Q: What does r2SCAN meta-GGA give for the (11-20) face of rhombohedral AlBiO3 (R-3) (7.6 Å film)?
A: The ionization potential is 6.10 eV.

Q: What does DFT-LDA give for a nanosheet of monoclinic WMoS4 (Cm) (1 layer)?
A: The ionization potential is 6.05 eV.

Q: What does r²SCAN+D3(BJ) give for a nanosheet of monoclinic Mo2S3Se (Pm) (1 layer) (remark: doubtful)?
A: The ionization potential is 5.76 eV.

Task: estimate the DFT (PBE) result for the (11-20) face of rhombohedral CsRbH2 (R-3m) (11.0 Å film).
Answer: ionization potential 3.03 eV